Calculated properties

compound	symmetry	system	theory	long-wave refractive index by independent particles	long-wave birefringence by independent particles	experiment
SnWO4	P21/c	gap: G0W0, wavelength: 589, thickness: 500	r2SCAN with independent particles and G0W0's gap, at long wavelengths	2.26	0.119	-
cubic Cs2LiAlCl6	Fm-3m, cubic	gap: HSE06, wavelength: 589, thickness: 500	r2SCAN+rVV10 with independent particles and HSE06's gap, at long wavelengths	1.75	0.000	-
boron oxide-II	-	gap: HSE06, wavelength: 589, thickness: 500	r2SCAN with independent particles and HSE06's gap, at long wavelengths	1.66	0.019	B2O3 (amorphous, glass): refractive index = 1.447 (at 589 nm); B2O3 (hexagonal, P3121): size of the birefringence = 0.033
orthorhombic lithium tetrafluoroaluminate	Cccm, orthorhombic	gap: HSE06, wavelength: 589, thickness: 500	r2SCAN with independent particles and HSE06's gap, at long wavelengths	1.32	0.005	-
cubic sodium aluminate	Fd-3m, cubic	gap: own, wavelength: 800, thickness: 500	r2SCAN with independent particles and r2SCAN's gap, at long wavelengths	1.57	0.000	NaAlO2 (Pna21): refractive index = 1.566 (at 589 nm)
monoclinic LiYSe2	Cm, monoclinic	gap: HSE06, wavelength: 589, thickness: 500	r2SCAN with independent particles and HSE06's gap, at long wavelengths	2.46	0.068	-
GaTeI	Pnnm	gap: own, wavelength: 2000, thickness: 500	r2SCAN+rVV10 with independent particles and r2SCAN+rVV10's gap, at long wavelengths	2.73	0.224	-
KNaBe2F6	P1	gap: HSE06, wavelength: 589, thickness: 500	r2SCAN+rVV10 with independent particles and HSE06's gap, at long wavelengths	1.32	0.002	-